Calculated properties

According to HSE, a (11-20) slab of PdTe [R3m] (5.5 Å thick) has a calculated energy band gap of 0.00 eV. Experimentally, bulk PdTe (NiAs type, P63/mmc) has a band gap of 0 eV (a metal, no gap). At the HSE03 level, a (11-20) slab of ordered PbS0.25Se0.5Te0.25 [R3m] (10.8 Å thick) shows a calculated energy band gap of 1.08 eV.